Compound  Space group  Functional  Result
C11H13N5O4S  P-1  r2SCAN+rVV10  electron mass (at 28° from the normal to the bc plane) 8.6 m_e; electron mass (at 16° from c) 12 m_e; electron mass (at 7° from the normal to the ac plane) 44 m_e
C6H12N2O8S3Zn  P21  r2SCAN+rVV10  electron mass (along b) 5.0 m_e; electron mass (along a) 6.2 m_e
Cs6InAs3 (cesium indium arsenide)  P21/m  r2SCAN+rVV10  electron mass (at 19° from [101]) 0.27 m_e; electron mass (at 10° from [10−1]) 0.30 m_e; electron mass (along b) 0.44 m_e
RbNa2MnBr6  P1  r2SCAN+U+rVV10  electron mass (at 18° from the normal to the bc plane) 0.96 m_e; electron mass (at 23° from [11−1]) 1.2 m_e; electron mass (at 2° from c) 2.6 m_e
Tl2SrSnCl6  R3  r2SCAN+rVV10  electron mass (in the ab plane) 3.1 m_e; electron mass (along c) 0.69 m_e
C2H6N8O5  P-1  r2SCAN+rVV10  electron mass (at 13° from the normal to the bc plane) 2.8 m_e; electron mass (at 9° from [01−1]) 6.6 m_e
YTa3Se6 (yttrium tantalum selenide)  P6322  r²SCAN  electron mass (in the ab plane) 0.80 m_e; electron mass (along c) 0.57 m_e
KBiCu2F8 (potassium bismuth copper fluoride)  I422  r²SCAN  electron mass (in the ab plane) 9.6 m_e
Rb2Ni2CoS4 (rubidium nickel cobalt sulfide)  Fmmm  r²SCAN  electron mass (along a) 0.83 m_e; electron mass (along c) 1.8 m_e; electron mass (along b) 2.4 m_e
TlNiAsBr6  P312  r2SCAN+U+rVV10  electron mass (in the ab plane) 9.8 m_e
Na2BaSi4 (sodium barium silicide)  Ima2  r²SCAN  electron mass (along a) 0.62 m_e; electron mass (along c) 0.78 m_e; electron mass (along b) 1.9 m_e
Ba2Be2O(BO3)2  P-6c2  r²SCAN  electron mass (in the ab plane) 0.58 m_e; electron mass (along c) 0.53 m_e
SrYAgS3 (strontium yttrium silver sulfide)  Cmcm  r²SCAN  electron mass (along a) 0.47 m_e; electron mass (along b) 1.1 m_e; electron mass (along c) 1.3 m_e
Tutton salt Cs2Mg(SO4)2·6H2O  -  r²SCAN  electron mass (at 19° from c) 0.49 m_e; electron mass (at 19° from the normal to the bc plane) 0.51 m_e; electron mass (along b) 0.53 m_e
C22H28Br2N4O2PtS2  P-1  r2SCAN+rVV10  electron mass (at 11° from the normal to the bc plane) 2.2 m_e; electron mass (at 19° from [011]) 5.2 m_e; electron mass (at 19° from b) 20 m_e
zirconium(IV) sulfide  P63mc  r2SCAN+rVV10  electron mass (in the ab plane) 0.53 m_e; electron mass (along c) 15 m_e